[PBEsol on rescaled r2SCAN geometries (VASP)] Si (Fd-3m), B substituting for Si at the (111) coherent twin boundary, charge 0, carrier retained (heavily doped case), bulk site taken as zero (remark: not checked against measurements): site energy (1.2 Å from the fault's middle, in hexagonal stacking) = 0.018 eV, site energy (2.0 Å from the fault's middle, in cubic stacking) = -0.010 eV, site energy (4.3 Å from the fault's middle, in cubic stacking) = -0.010 eV
[r2SCAN (VASP)] Ge (Fd-3m), Pt in an interstitial site at the coherent twin boundary with (111) twin plane, charge state 0, relative to its most stable bulk site (remark: not checked against measurements): site energy (0.0 Å from the fault's middle, beside 6 Ge, the lower of its 2 distinct values) = -0.120 eV, site energy (0.0 Å from the fault's middle, beside 6 Ge, the higher of its 2 distinct values) = 0.551 eV, site energy (1.6 Å from the fault's middle, beside 6 Ge) = -0.165 eV, site energy (4.9 Å from the fault's middle, beside 6 Ge) = 0.010 eV, site energy (6.6 Å from the fault's middle, beside 6 Ge) = 0.007 eV, site energy (8.2 Å from the fault's middle, beside 6 Ge) = 0.012 eV
[HSE06 on r2SCAN geometries (VASP)] GaP (F-43m), Be on Ga's site at the coherent twin boundary on (111), a rotation twin, charge -1, relative to its site in the bulk on the polar fault's lower-energy side (remark: not checked against measurements; uncertain by about 0.005 eV from the potential step across the fault): site energy (1.2 Å from the fault's middle towards the anion face, in hexagonal stacking) = 0.029 eV, site energy (2.0 Å from the fault's middle towards the cation face, in cubic stacking) = 0.013 eV, site energy (5.1 Å from the fault's middle towards the cation face, in cubic stacking) = 0.001 eV
[HSE06 on r2SCAN geometries (VASP)] SiC (P63mc), substitutional P on the C site at the (4,4) quadruple Shockley stacking fault on the (0001) plane, 4H, Zhdanov indices toward the Si-face, defect charge +1, vs. its bulk cubic site on the low-energy side of the polar SF (remark: not checked against measurements; uncertain by about 0.01 eV from the potential step across the fault): site energy (0.9 Å from the fault's middle towards the cation face, in hexagonal stacking) = 0.148 eV, site energy (1.6 Å from the fault's middle towards the anion face, in cubic stacking) = 0.161 eV, site energy (4.1 Å from the fault's middle towards the anion face, in cubic stacking) = 0.097 eV